Calculated properties

We ran DFT-PBEsol on Ca₄AsSbO (I4mm) and found that its elastic tensor component C13 is 27.86 GPa, its elastic tensor component C33 is 86.36 GPa, its elastic tensor component C44 is 33.55 GPa, its Poisson's ratio (Voigt–Reuss–Hill average) is 0.218, its isotropic aggregate VP is 5.262 km/s and its shear sound speed (polycrystalline) is 3.161 km/s.
We ran DFT-PBE on WAlBi (I4mm) and found that its elastic tensor component C13 is 76.15 GPa, its elastic tensor component C33 is 162.0 GPa, its elastic tensor component C44 is 99.87 GPa, its Poisson's ratio (Voigt–Reuss–Hill average) is 0.219, its isotropic aggregate VP is 4.358 km/s and its shear sound speed (polycrystalline) is 2.614 km/s.
We ran DFT-PBE on GaAl4N5 (R3m) and found that its elastic tensor component C13 is 75.02 GPa, its elastic tensor component C33 is 418.5 GPa and its elastic tensor component C44 is 100.2 GPa.
When MoSeTe (P63mc) is calculated with PBE+D3(BJ), the elastic tensor component C13 is 15.72 GPa, the elastic tensor component C33 is 72.10 GPa, the elastic tensor component C44 is 26.91 GPa and the Poisson's ratio (Voigt–Reuss–Hill average) is 0.193.
We ran GFN1-xTB (tight binding) on Mo4S2Se5Te (P3m1) and found that its elastic tensor component C13 is 12.55 GPa, its elastic tensor component C33 is 87.81 GPa, its elastic tensor component C44 is 8.09 GPa and its Poisson's ratio (Voigt–Reuss–Hill average) is 0.277.
When GdRuPdSi₂ (I4̄m2) is calculated with DFT-PBE, the elastic tensor component C13 is 90.55 GPa, the elastic tensor component C33 is 238.9 GPa, the elastic tensor component C44 is 86.33 GPa and the largest atomic spin magnetic moment is 6.981 μB.
We ran DFT-PBE on Li₂GeWO₆ (R3̄) and found that its elastic tensor component C13 is 106.4 GPa, its elastic tensor component C33 is 316.8 GPa, its elastic tensor component C44 is 117.8 GPa, its Poisson's ratio (Voigt–Reuss–Hill average) is 0.224, its isotropic aggregate VP is 7.012 km/s and its shear sound speed (polycrystalline) is 4.180 km/s.
We ran DFT-PBE on CdInAlO₄ (R3m) and found that its elastic tensor component C13 is 118.0 GPa, its elastic tensor component C33 is 270.6 GPa, its elastic tensor component C44 is 25.36 GPa, its Poisson's ratio (Voigt–Reuss–Hill average) is 0.381, its isotropic aggregate VP is 5.823 km/s and its shear sound speed (polycrystalline) is 2.552 km/s.
When ordered MgSn₀.₅Si₀.₅N₂ (I4̄) is calculated with DFT-PBE, the elastic tensor component C13 is 122.1 GPa, the elastic tensor component C33 is 182.9 GPa and the elastic tensor component C44 is 122.2 GPa.
We ran DFT-PBE on ScInN2 (R-3m) and found that its elastic tensor component C13 is 88.18 GPa, its elastic tensor component C33 is 339.4 GPa, its elastic tensor component C44 is 76.32 GPa, its Poisson's ratio (Voigt–Reuss–Hill average) is 0.264, its isotropic aggregate VP is 7.010 km/s and its shear sound speed (polycrystalline) is 3.969 km/s.
When Sr₂CaF₆ (P3̄m1) is calculated with DFT (LDA), the elastic tensor component C13 is 66.63 GPa, the elastic tensor component C33 is 141.4 GPa and the elastic tensor component C44 is 43.56 GPa.
When MgCd4Se5 (R3m) is calculated with DFT-PBE, the elastic tensor component C13 is 30.44 GPa, the elastic tensor component C33 is 74.43 GPa, the elastic tensor component C44 is 13.13 GPa, the Poisson's ratio (Voigt–Reuss–Hill average) is 0.349, the isotropic aggregate VP is 3.639 km/s and the shear sound speed (polycrystalline) is 1.754 km/s.
We ran DFT-PBEsol on ordered AlP₀.₆As₀.₄ (R3m) and found that its elastic tensor component C13 is 43.07 GPa, its elastic tensor component C33 is 156.0 GPa and its elastic tensor component C44 is 37.82 GPa.
When W4Se5Te3 (P3m1) is calculated with PBE+D3(BJ), the elastic tensor component C13 is 14.56 GPa, the elastic tensor component C33 is 71.49 GPa and the elastic tensor component C44 is 26.17 GPa.
We ran DFT-PBE on SnGe₂SeTe₂ (P3m1) and found that its elastic tensor component C13 is 19.17 GPa, its elastic tensor component C33 is 34.57 GPa, its elastic tensor component C44 is 24.71 GPa, its Poisson's ratio (Voigt–Reuss–Hill average) is 0.221, its isotropic aggregate VP is 3.240 km/s and its shear sound speed (polycrystalline) is 1.940 km/s.
We ran DFT-PBEsol on TiNbCN (P4/mmm) and found that its elastic tensor component C13 is 124.4 GPa, its elastic tensor component C33 is 675.9 GPa and its elastic tensor component C44 is 168.7 GPa.
We ran DFT-PBE on Zn2SeTe (P3m1) and found that its elastic tensor component C13 is 26.02 GPa, its elastic tensor component C33 is 95.55 GPa, its elastic tensor component C44 is 19.77 GPa, its Poisson's ratio (Voigt–Reuss–Hill average) is 0.290, its isotropic aggregate VP is 3.874 km/s and its shear sound speed (polycrystalline) is 2.109 km/s.
When PtNiTe2 (R3m) is calculated with DFT (LDA), the elastic tensor component C13 is 52.16 GPa, the elastic tensor component C33 is 74.25 GPa, the elastic tensor component C44 is 28.27 GPa, the Poisson's ratio (Voigt–Reuss–Hill average) is 0.348, the isotropic aggregate VP is 3.254 km/s and the shear sound speed (polycrystalline) is 1.573 km/s.
When ordered LiZn₀.₅Cd₀.₅P (P4̄m2) is calculated with WC, the elastic tensor component C13 is 38.75 GPa, the elastic tensor component C33 is 119.7 GPa and the elastic tensor component C44 is 49.54 GPa.
When MoCrC₂ (P3̄m1) is calculated with DFT-PBEsol, the elastic tensor component C13 is 224.6 GPa, the elastic tensor component C33 is 804.3 GPa, the elastic tensor component C44 is 312.9 GPa, the Poisson's ratio (Voigt–Reuss–Hill average) is 0.225, the isotropic aggregate VP is 9.397 km/s and the shear sound speed (polycrystalline) is 5.600 km/s.
We ran DFT (LDA) on YAgSe₂ (P3m1) and found that its elastic tensor component C13 is 52.78 GPa, its elastic tensor component C33 is 98.32 GPa and its elastic tensor component C44 is 9.09 GPa.
We ran DFT-PBE on Li2NbBiO6 (R-3) and found that its elastic tensor component C13 is 83.99 GPa, its elastic tensor component C33 is 191.0 GPa, its elastic tensor component C44 is 86.12 GPa, its Poisson's ratio (Voigt–Reuss–Hill average) is 0.241, its isotropic aggregate VP is 6.069 km/s and its shear sound speed (polycrystalline) is 3.545 km/s.
We ran DFT (LDA) on GeBi2Te4 (R3m) and found that its elastic tensor component C13 is 28.52 GPa, its elastic tensor component C33 is 54.83 GPa, its elastic tensor component C44 is 37.49 GPa and its Poisson's ratio (Voigt–Reuss–Hill average) is 0.236.
We ran DFT-PBEsol on Ru2ZnSi (P4/mmm) and found that its elastic tensor component C13 is 170.0 GPa, its elastic tensor component C33 is 309.6 GPa, its elastic tensor component C44 is 132.6 GPa, its Poisson's ratio (Voigt–Reuss–Hill average) is 0.295, its isotropic aggregate VP is 6.281 km/s and its shear sound speed (polycrystalline) is 3.386 km/s.